DFT results

Calculations on CaV2Ga4 (space group I4/mmm, no. 139) with PBEsol yield a lowest zone-center optical phonon frequency (negative if imaginary) of 116.7 cm^-1, a phonon contribution to the basal-plane electrical resistivity at 300 K of 45.70 uOhm cm, a c-axis ρ_e-ph at 300 K of 27.37 uOhm cm, a λ_ep of 0.347 and an electron mean free path λ (300 K) of 4.607 nm. Calculations on W2Si (space group I4/mcm) with r2SCAN yield a lowest zone-center optical phonon frequency (negative if imaginary) of 112.6 cm^-1. Calculations on Pd3Ga2 (space group I4/mmm, no. 139) with PBEsol yield a lowest zone-center optical phonon frequency (negative if imaginary) of 71.39 cm^-1. With r2SCAN, we obtain for Mg6Zr2NbPb3 (space group C2/m) a lowest zone-center optical phonon frequency (negative if imaginary) of 68.91 cm^-1. Calculations on MgPdZn2 (space group I4/mmm, no. 139) with HSE06 yield a lowest zone-center optical phonon frequency (negative if imaginary) of 111.3 cm^-1. Calculations on KYSe2 (space group R-3m) with PBEsol yield a lowest zone-center optical phonon frequency (negative if imaginary) of 101.5 cm^-1. Calculations on MgSc2Ta (space group Cmmm, no. 65) with PBEsol yield a lowest zone-center optical phonon frequency (negative if imaginary) of 94.92 cm^-1, a λ_ep of 0.738 and an electron mean free path λ (300 K) of 2.817 nm. Calculations on fergusonite lanthanum niobate (space group C2/c, no. 15) with r2SCAN yield a lowest zone-center optical phonon frequency (negative if imaginary) of 94.33 cm^-1, an average ε_∞ of 4.420 and an orientationally averaged refractive index in the long-wavelength limit of 2.102. In experiments on it, the refractive index is 2.094 (fergusonite, single crystal, middle principal value). Calculations on CsRbAu2Br2F4 (space group Cm, no. 8) (on the lattice of CsRbAu2Cl2F4) with r2SCAN yield a lowest zone-center optical phonon frequency (negative if imaginary) of 27.60 cm^-1. Calculations on Sn2S2SeTe (space group P3m1, no. 156) with r²SCAN+rVV10 yield a lowest zone-center optical phonon frequency (negative if imaginary) of 22.43 cm^-1. Calculations on Ti2S3Te (space group Pmn21) with r²SCAN+rVV10 yield a lowest zone-center optical phonon frequency (negative if imaginary) of 17.38 cm^-1. Calculations on SrAgLiGe2 (space group I-4m2, no. 119) with PBEsol yield a lowest zone-center optical phonon frequency (negative if imaginary) of 81.90 cm^-1.